DFT results

r²SCAN gives AuMgLaP$_{2}$ (P3m1, No. 156) (remark: signs depend on the cell's orientation) a piezoelectric modulus d$_{15}$ of -15.6 pC/N, a piezoelectric modulus d$_{22}$ of 1.1 pC/N, a piezoelectric modulus d$_{31}$ of -1.5 pC/N and a piezoelectric modulus d$_{33}$ of 9.6 pC/N.
r²SCAN predicts that AlIrTiMg (F-43m, No. 216) (remark: signs depend on the cell's orientation) has a piezoelectric modulus d$_{14}$ of -2.1 pC/N.